Calculated properties

[r²SCAN+rVV10] Sc3InSe4 [Pm]: mass per unit volume = 5.07 g/cm^3, energy above the convex hull of competing phases = 25 meV per atom, cohesion energy = 4.97 eV per atom, DOS(E_F) = 0.29 per eV per atom
[r²SCAN+rVV10] ordered Hg0.5Zn0.5S [Pna21], (120) face: surface formation energy = 0.46 J/m2